Simulation summary

Calculations on InGa4P4Sb in R3m (+6.75% shear strain between [11-20] and [1-100]) with GGA-PBEsol yield a minimum optical phonon frequency ω_min at the Γ point (imaginary modes negative) of 35.70 cm^-1.
Calculations on Na2InYIBr5 in P1 with GGA-PBEsol yield a minimum optical phonon frequency ω_min at the Γ point (imaginary modes negative) of 34.49 cm^-1, an average ε_∞ of 3.881 and a directionally averaged long-wavelength refractive index of 1.970.
Calculations on cadmium silicon phosphide chalcopyrite (uniaxial strain ε = +1% along [100]) with GGA-PBEsol yield a minimum optical phonon frequency ω_min at the Γ point (imaginary modes negative) of 64.11 cm^-1.
With GGA-PBEsol, we obtain for Sc₂CF₂ in P3̄m1, No. 164 a minimum optical phonon frequency ω_min at the Γ point (imaginary modes negative) of 177.9 cm^-1, an average ε_∞ of 7.293, an average lattice thermal conductivity at 300 K of 19.54 W/(m K), a κ_ph(300 K) perpendicular to the c axis of 27.92 W/(m K), a directionally averaged lattice thermal conductivity at 300 K without isotope scattering of 19.54 W/(m K) and a directionally averaged long-wavelength refractive index of 2.701.
With HSE, we obtain for the Co-Cu-Sn compound CoCu₂Sn₂ in P6̄m2, No. 187 a minimum optical phonon frequency ω_min at the Γ point (imaginary modes negative) of 105.4 cm^-1.
With r²SCAN, we obtain for PtPbAsO₆ in P312, No. 149 a minimum optical phonon frequency ω_min at the Γ point (imaginary modes negative) of 98.00 cm^-1.
With r²SCAN, we obtain for Mg2Nb2Zr in I4/mmm a minimum optical phonon frequency ω_min at the Γ point (imaginary modes negative) of 72.19 cm^-1.
With GGA-PBEsol, we obtain for the Au-Cu-Zn compound AuCu₂Zn in Pmmm, No. 47 a minimum optical phonon frequency ω_min at the Γ point (imaginary modes negative) of 92.95 cm^-1, an electron-phonon interaction constant lambda of 0.261 and an electron mean free path λ (300 K) of 18.86 nm.